Computed values

Formula, Space group, Functional, Remark, Result
Sr3PtO6 (strontium platinum oxide), "R-3, #148", r2SCAN, -, net magnetization 0.20 μB per atom
YAlSi (yttrium aluminum silicide), "I4_1md, #109", r2SCAN, -, yttrium electric field gradient (Vzz) -1.02 ×10²¹ V/m²; asymmetry parameter of the electric field gradient at Y 0.53; aluminum electric field gradient (Vzz) 0.38 ×10²¹ V/m²; asymmetry parameter of the electric field gradient at Al 0.29; magnitude of e²qQ/h at the Al site 1.34 MHz; max. NQR freq. (Al) 0.397 MHz
Ba-Mg-In-Al compound BaMgIn2Al, "I-4m2, #119", r2SCAN, -, ρ × λ (worst axis) 48.8 ×10⁻¹⁶ Ω m²
La-Mg-Pt-Al compound LaMgPt2Al2, "P-3m1, #164", r2SCAN, -, bulk modulus 103 GPa
ordered Cd0.5Zn0.5In2O4, "R3m, #160", r2SCAN, -, atomic volume 13.3 Å³/atom
Y2HfSi2 (yttrium hafnium silicide), "P4/mbm, #127", r2SCAN, -, imaginary dielectric function ε2 (interband only) at 3 eV 12; imaginary dielectric function ε2 (interband only) at 5 eV 9.9
Sr-Ni-Cu compound SrNi2Cu, "R-3m, #166", r2SCAN, -, bulk modulus 76 GPa
Pd5SnTe, P4/mmm, r2SCAN, "metallic, and in good metals electrons carry most of the heat", K/μ 5.35; vl 4.03 km s⁻¹; transverse acoustic velocity 1.56 km s⁻¹; average sound velocity 1.77 km s⁻¹; θD 202 K; κ_min 0.59 W m-1 K-1
CaNiPdAl5, Imm2, r2SCAN, -, mean Bader charge on calcium atoms 1.40 e; mean Bader charge on nickel atoms -3.64 e; mean Bader charge on palladium atoms -3.56 e; mean Bader charge on aluminum atoms 1.16 e
Ba2SrSi6O12N2, "P-3, #147", r2SCAN, -, bulk modulus 81 GPa
Ga2SnO4 (gallium tin oxide), "Ama2, #40", r2SCAN, -, mean Bader charge on gallium atoms 1.94 e; mean Bader charge on tin atoms 1.45 e; mean Bader charge on oxygen atoms -1.33 e
Ag-Au-In compound Ag2Au3In2, "C2/m, #12", r2SCAN, -, ρ × λ (worst axis) 14.3 ×10⁻¹⁶ Ω m²
KLiTiO3 (potassium lithium titanium oxide), "Cmcm, #63", r2SCAN, -, effective mass of holes in the c direction 1.3 m₀; hole mass along the a-axis 2.7 m₀; hole effective mass along b 5.8 m₀
Nb-Au compound Nb2Au, "I4/mmm, #139", r2SCAN, -, density of states at the Fermi level with spin-orbit coupling 0.58 per eV per atom
SrFeGaP, P4/nmm, r2SCAN, -, mean Bader charge on strontium atoms 1.36 e; mean Bader charge on iron atoms 0.46 e; mean Bader charge on gallium atoms -0.48 e; mean Bader charge on phosphorus atoms -1.34 e
Y-Co-Zn compound Y4CoZn3, "P4/mmm, #123", r2SCAN, -, cobalt electric field gradient (Vzz) 0.69 ×10²¹ V/m²; asymmetry parameter of the electric field gradient at Co 0.00; magnitude of e²qQ/h at the Co site 6.96 MHz; max. NQR freq. (Co) 1.49 MHz